DFT results

Calculations on a-Al0.8Hf0.2O0.97N0.42 on a gallium nitride substrate with r2SCAN with hybrid band edges (remark: a learned potential made the glass) yield a VBO (barrier for holes) of 0.286 eV. Calculations on R-3m sodium yttrium sulfide (0001) with a P21/c germanium disulfide (001) overlayer with r2SCAN+rVV10 yield an interface separation energy of 0.30 J/m², a shortest distance across the interface of 2.75 Å and an interface dipole (ID) of 0.91 eV.